Simulation summary

Within r2SCAN, CuBe2 (Fd-3m) (remark: not checked against measurements) is found to have a (ħω_p)² of 34.6 eV².
YIr2Si2 (I4/mmm) was studied in r²SCAN with spin–orbit coupling (remark: not checked against measurements), where its (ħω_p,a)² equals 14.1 eV² and its c-axis Drude plasma energy squared equals 28.8 eV².
β-molybdenum monoboride (Cmcm, No. 63) was studied in RPBE (remark: not checked against measurements), where its (ħω_p,a)² equals 35.0 eV², its ħ²ω_p² (Drude, E ∥ b) equals 41.9 eV² and its c-axis Drude plasma energy squared equals 53.0 eV².
Within RPBE, tetragonal Mo5Si3 (I4/mcm) (remark: not checked against measurements) is found to have a (ħω_p,a)² of 11.1 eV² and a c-axis Drude plasma energy squared of 9.46 eV².
L12 Rh3V was studied in PBEsol (remark: not checked against measurements), where its (ħω_p)² equals 31.3 eV².
Within PBEsol, hcp zinc metal (remark: not checked against measurements) is found to have a (ħω_p,a)² of 73.2 eV² and a c-axis Drude plasma energy squared of 110 eV².
Within r2SCAN, fluorite-type nickel disilicide (remark: not checked against measurements) is found to have a (ħω_p)² of 28.7 eV².
AlLuPd (P-62m, No. 189) was studied in PBEsol (remark: not checked against measurements; the lattice has imaginary phonons at 295 K in one or more functionals), where its (ħω_p,a)² equals 13.5 eV² and its c-axis Drude plasma energy squared equals 33.0 eV².